Pt3Ni4Fe (space group Immm) | r²SCAN | average Fe Bader charge: 0.91 e | average Ni Bader charge: 0.24 e | average Pt Bader charge: -0.63 e
platinum monogermanide (space group P63/mmc) | r²SCAN | reflectivity (450 nm): 61 % | reflectivity (550 nm): 58 % | reflectivity (633 nm): 58 % | reflectivity (650 nm): 58 %
spinel CdYb2Se4 | r2SCAN+rVV10 | formation energy: -1.53 eV/atom
Ca12PtZn6 (space group Im-3) | r²SCAN | bare intraband plasma frequency ħω_p: 2.34 eV | energy of the lowest plasmon mode: 10.05 eV | negative of the ratio of the real to the imaginary part of the permittivity at 633 nm: 1.2 | solar absorptance of an opaque sample: 31 % | light transmittance τ_v of a 10 nm layer: 47 % | interband ε_2 averaged over 800–2500 nm: 36
Au2Ag3Y4 (space group P-3m1) | r²SCAN | wavelength of the reflectance dip: 420 nm | reflectance at the dip: 33 %
Rb3CeSc3Se8 (space group R-3m) | r2SCAN+rVV10 | average Rb Bader charge: 0.80 e | average Ce Bader charge: 1.84 e | average Sc Bader charge: 1.82 e | average Se Bader charge: -1.21 e
AlNi6As (space group P4/mmm) | r²SCAN | ρλ along the worst axis: 22.8 ×10⁻¹⁶ Ω m² | transport spin polarization: 11 %
MnCoCuO4 (space group P4122) | r2SCAN+U (remark: One compound that might be among its lowest competing phases, Cu2Co3MnO8 (structure by analogy, space group P4_332, with 56 atoms in its primitive cell), went uncalculated, so the energy above the hull may be too low) | E_above_hull: 39 meV per atom